DFT results

1. the gas-phase reaction NbF5 + H2 → NbHF4 + HF: ωB97M-V//PBE0-D3(BJ) (remark: not checked against measurements; the saddle lies below the separated products) enthalpy of activation, ΔH‡, at T = 298 K for a single step, with separated reactants as the zero of enthalpy 150.1 kJ mol⁻¹, single-step activation free energy from separated reactants at 298 K and 1 bar 183 kJ mol⁻¹, single-step activation free energy from separated reactants at 500 K and 1 bar 206 kJ mol⁻¹, single-step activation free energy from separated reactants at 700 K and 1 bar 230 kJ mol⁻¹
2. vapor-phase HCl addition to RuOF4 producing Ru(OH)ClF4: PW6B95-D3(BJ)//ωB97X-D3(BJ) (remark: not checked against measurements; a structure keeps a stray imaginary mode; spin-contaminated) 298 K activation enthalpy for the singlet channel measured from the separated-reactant asymptote 139.2 kJ mol⁻¹
3. gas-phase reaction SnMe3(NHiPr) → SnHMe3 + HN=CMe2: ωB97M-V//PBE0-D3(BJ) (remark: not checked against measurements) single-step barrier height in enthalpy at 298 K 234.5 kJ mol⁻¹, ΔG‡ (298 K, 1 bar), one step 238 kJ mol⁻¹, ΔG‡ (500 K, 1 bar), one step 238 kJ mol⁻¹, ΔG‡ (700 K, 1 bar), one step 238 kJ mol⁻¹
4. gas-phase reaction ZrCp2Me2 + NH3 → ZrCpMe2(NH2) + CpH: ωB97M-V//PBE0-D3(BJ) (remark: not checked against measurements; the barrier from the reactants' complex may be much higher) enthalpy of activation, ΔH‡, at T = 298 K for a single step, with separated reactants as the zero of enthalpy 154.2 kJ mol⁻¹, single-step activation free energy from separated reactants at 298 K and 1 bar 196 kJ mol⁻¹, single-step activation free energy from separated reactants at 500 K and 1 bar 225 kJ mol⁻¹, single-step activation free energy from separated reactants at 700 K and 1 bar 255 kJ mol⁻¹
5. reaction of NbF5 with HCOOH to form Nb(HCOO)F4 and HF in the gas phase: CCSD(T)//ωB97X-D3(BJ) (remark: the same calculation in ωB97M-V missed its lab check on activation energies; the saddle lies below the separated products; its basis overbinds saddles with such heavy atoms, so the barrier is probably too low) 298 K activation enthalpy for the singlet channel measured from the separated-reactant asymptote -11.1 kJ mol⁻¹
6. AlCl3 + CH3 → AlCl2 + CH3Cl (abstraction, gas phase): PW6B95-D3(BJ)//ωB97X-D3(BJ) (remark: the same calculation in ωB97M-V missed its lab check on activation energies; the saddle lies below the separated products) activation enthalpy ΔH‡ at 298 K for the doublet pathway from isolated reactants 106.9 kJ mol⁻¹
7. gas-phase reaction Cu(NEt2) → CuH + EtN=CHMe: ωB97M(2)//PBE0-D3(BJ) (remark: not checked against measurements) single-step barrier height in enthalpy at 298 K 135.1 kJ mol⁻¹
8. the gas-phase reaction BCl2(NiPr2) → BCl2(NHiPr) + propene: ωB97M(2)//PBE0-D3(BJ) (remark: not checked against measurements) single-step barrier height in enthalpy at 298 K 316.8 kJ mol⁻¹
9. TiI4 + CH3 → TiI3 + CH3I (abstraction, gas phase): ωB97M-V//ωB97X-D3(BJ) (remark: this method missed its lab check on activation energies) activation enthalpy ΔH‡ at 298 K for the doublet pathway from isolated reactants 21.8 kJ mol⁻¹
10. Cu(CH3N(CH3)CHCH(CH3)O)(dmap) + H2 product channel of the gas-phase Cu(dmap)2 + H reaction, dmap: 1-dimethylamino-2-propoxide: r²SCAN-D4//ωB97X-D3(BJ) (remark: the same calculation in ωB97M-V missed its lab check on activation energies) 298 K activation enthalpy for the singlet channel measured from the separated-reactant asymptote -26.0 kJ mol⁻¹
11. gas-phase ligand-exchange reaction TaCl5 + SiH(CH3)3 → TaHCl4 + SiCl(CH3)3: PBE0-D3(BJ)//ωB97X-D3(BJ) (remark: not checked against measurements) 298 K activation enthalpy for the singlet channel measured from the separated-reactant asymptote 40.7 kJ mol⁻¹
12. the gas-phase reaction SiF3(NHMe) → SiHF3 + HN=CH2: PBE0-D3(BJ) (remark: not checked against measurements) single-step barrier height in enthalpy at 298 K 334.2 kJ mol⁻¹, activation entropy ΔS‡ at T = 298 K and p = 1 bar for a single step -16 J/(mol K)
13. gas-phase reaction CrO2(NMe2)2 → CrO2H(NMe2) + MeN=CH2: CCSD(T)//PBE0-D3(BJ) (remark: not checked against measurements) single-step barrier height in enthalpy at 298 K 204.5 kJ mol⁻¹
14. the gas-phase reaction B(OEt)3 → B(OH)(OEt)2 + C2H4: r²SCAN-D4//PBE0-D3(BJ) (remark: not checked against measurements) single-step barrier height in enthalpy at 298 K 252.5 kJ mol⁻¹
15. gas-phase reaction Ti(NMe2)3(NEt2) → TiH(NMe2)3 + EtN=CHMe: ωB97M-V//PBE0-D3(BJ) (remark: not checked against measurements) single-step barrier height in enthalpy at 298 K 176.5 kJ mol⁻¹, ΔG‡ (298 K, 1 bar), one step 182 kJ mol⁻¹, ΔG‡ (500 K, 1 bar), one step 184 kJ mol⁻¹, ΔG‡ (700 K, 1 bar), one step 186 kJ mol⁻¹
16. gas-phase reaction Si(nPr)4 → SiH(nPr)3 + propene: ωB97M-V//PBE0-D3(BJ) (remark: not checked against measurements) single-step barrier height in enthalpy at 298 K 343.3 kJ mol⁻¹, ΔG‡ (298 K, 1 bar), one step 344 kJ mol⁻¹, ΔG‡ (500 K, 1 bar), one step 343 kJ mol⁻¹, ΔG‡ (700 K, 1 bar), one step 341 kJ mol⁻¹
17. reaction of MoOCl4 with SiHCl3 to form MoO(SiCl3)Cl3 and HCl in the gas phase: PBE0-D3(BJ)//ωB97X-D3(BJ) (ωB97X-V for some structures) (remark: not checked against measurements) 298 K activation enthalpy for the singlet channel measured from the separated-reactant asymptote 121.0 kJ mol⁻¹
18. gas-phase reaction SiCl(CH3)3 + cyclo[NHSiH2NHSiH2] → Si(CH3)3(NHSiH2NHSiH2Cl), second reactant: a molecular model of a silazane ring of two Si; surface modeled: silicon nitride: PBE0-D3(BJ)//ωB97X-D3(BJ) (remark: not checked against measurements; a structure keeps a stray imaginary mode) 298 K activation enthalpy for the singlet channel measured from the separated-reactant asymptote 81.0 kJ mol⁻¹
19. gas-phase reaction W(NEtMe)6 → W(NHMe)(NEtMe)5 + C2H4: r²SCAN-D4//PBE0-D3(BJ) (remark: not checked against measurements) single-step barrier height in enthalpy at 298 K 261.8 kJ mol⁻¹
20. vapor-phase NH3 addition to MoOF4 producing Mo(NH2)(OH)F4: PBE0-D3(BJ)//ωB97X-D3(BJ) (ωB97X-V for some structures) (remark: not checked against measurements) 298 K activation enthalpy for the singlet channel measured from the separated-reactant asymptote 134.0 kJ mol⁻¹
21. gas-phase reaction TiCp2(OtBu)2 → TiCp2(OH)(OtBu) + Me2C=CH2: r²SCAN-D4//PBE0-D3(BJ) (remark: not checked against measurements) single-step barrier height in enthalpy at 298 K 209.4 kJ mol⁻¹
22. gas-phase reaction tmeda → CH3N(CH3)CHCH2 + HN(CH3)2, tmeda: tetramethylethylenediamine: ωB97M-V//PBE0-D3(BJ) (remark: this method missed its lab check on main-group barriers) activation enthalpy of an individual reaction step at 298 K 259.0 kJ mol⁻¹
23. gas-phase reaction ZnHF → Zn + HF: r²SCAN-D4//PBE0-D3(BJ) (remark: not checked against measurements) single-step barrier height in enthalpy at 298 K 266.0 kJ mol⁻¹
24. gas-phase reaction Si(OMe)4 + H2S → Si(OMe)3(SH) + MeOH: r²SCAN-D4//PBE0-D3(BJ) (remark: not checked against measurements; the barrier from the reactants' complex may be much higher) enthalpy of activation, ΔH‡, at T = 298 K for a single step, with separated reactants as the zero of enthalpy 114.0 kJ mol⁻¹
25. gas-phase reaction Hf(CH3O)(MeCp)2(CH3) + Si(NH2)4 → Hf(NHSi(NH2)3)(CH3O)(MeCp)2 + CH4, second reactant: a molecular model of an amino group; surface modeled: silicon nitride: ωB97M-V//ωB97X-D3(BJ) (remark: not checked against measurements) 298 K activation enthalpy for the singlet channel measured from the separated-reactant asymptote 74.5 kJ mol⁻¹
26. gas-phase reaction Zn(C2H5)I → ZnHI + C2H4: RPBE//PBE0-D3(BJ) (remark: the same calculation in ωB97M-V missed its lab check on main-group barriers) activation enthalpy of an individual reaction step at 298 K 203.7 kJ mol⁻¹
27. gas-phase reaction Si(NHMe)(NMe2)3 → SiH(NMe2)3 + HN=CH2: PBE0-D3(BJ) (remark: not checked against measurements) single-step barrier height in enthalpy at 298 K 320.7 kJ mol⁻¹, activation entropy ΔS‡ at T = 298 K and p = 1 bar for a single step -25 J/(mol K)
28. gas-phase reaction SnCl3(NHiPr) → SnHCl3 + HN=CMe2: ωB97M-V//PBE0-D3(BJ) (remark: not checked against measurements) single-step barrier height in enthalpy at 298 K 210.2 kJ mol⁻¹, ΔG‡ (298 K, 1 bar), one step 212 kJ mol⁻¹, ΔG‡ (500 K, 1 bar), one step 212 kJ mol⁻¹, ΔG‡ (700 K, 1 bar), one step 212 kJ mol⁻¹
29. gas-phase reaction Al(CH3O)(CH3)2 → AlH(CH3)2 + HCHO: PBE0-D3(BJ) (remark: the same calculation in ωB97M-V missed its lab check on main-group barriers; the saddle lies below the separated products) activation enthalpy of an individual reaction step at 298 K 190.0 kJ mol⁻¹, one-step entropy of activation (298 K, 1 bar) -14 J/(mol K)
30. gas-phase abstraction WH2Cp2 + CH3 → WHCp2 + CH4: r²SCAN-D4//ωB97X-D3(BJ) (remark: the same calculation in ωB97M-V missed its lab check on activation energies; strong spin-orbit coupling is left out) activation enthalpy ΔH‡ at 298 K for the doublet pathway from isolated reactants 2.9 kJ mol⁻¹
31. gas-phase ligand exchange NbH3Cp2 + SiH3N(CH3)2 → NbH2(N(CH3)2)Cp2 + SiH4: r²SCAN-D4//ωB97X-D3(BJ) (remark: not checked against measurements) 298 K activation enthalpy for the singlet channel measured from the separated-reactant asymptote 144.3 kJ mol⁻¹
32. gas-phase reaction Hf(N(CH3)2)3Cp + cyclo[NHSiH2NHSiH2] → Hf(cyclo[NSiH2NHSiH2])(N(CH3)2)2Cp + HN(CH3)2, second reactant: a molecular model of a silazane ring of two Si; surface modeled: silicon nitride: ωB97M-V//ωB97X-D3(BJ) (remark: not checked against measurements; a structure keeps a stray imaginary mode) 298 K activation enthalpy for the singlet channel measured from the separated-reactant asymptote 7.1 kJ mol⁻¹